Simulation summary

When a free-standing (011) film of 8 cation layers cut from monoclinic (P21/c) Hf0.5Zr0.5O2 (Hf and Zr in alternate planes, with 3 NH3 taken up on each face per 38 Å² cell) is calculated with r2SCAN+rVV10 (remark: not checked against measurements), the surface stress along the cell's 5.11 Å edge (positive if tensile) is -0.95 N/m, the surface stress perpendicular to the cell's 5.11 Å edge (positive if tensile) is 0.88 N/m and the magnitude of the shear surface stress along the cell's 5.11 Å edge is 0.37 N/m.